DFT results

Within PW6B95-D3(BJ)//ωB97X-D3(BJ), the gas-phase silylation AlH(CH3)2 + SiH4 → AlH(SiH3)(CH3) + CH4 (remark: not checked against measurements) is found to have an enthalpy barrier at 298 K with respect to the free reactants on the singlet potential energy surface of 119.9 kJ/mol. loss of O⁺ from gas-phase VOF2⁺ leaving neutral VF2 was studied in ωB97M-V//ωB97X-D3(BJ) (remark: not checked against measurements), where its ΔE of dissociation at 0 K equals 8.85 eV. one Fe atom on free-standing monolayer h-BN with a four-atom hole (one B and its three neighbours) was studied in r2SCAN+rVV10 (remark: this method missed its lab check), where its depth of the deepest binding site below the free-atom energy (positive if bound) equals 2.78 eV, its energy change on moving one Fe atom from the bulk to its most stable site equals 2.10 eV and its ΔE_min (ref. adatom on pristine sheet) equals -2.39 eV. Within HSE06 on r2SCAN+rVV10 geometries, polar orthorhombic (Pca21) ZrO2 with 6.25% Ce on the cation sites, the dopants filling adjacent cation planes in turn, normal to the b axis (crossing pathway (O through the cation planes, via Pbcm), uniform ferroelectric switching in a Zr30Ce2O64 supercell at zero stress) is found to have a calculated bandgap energy (at the transition state) of 4.1 eV.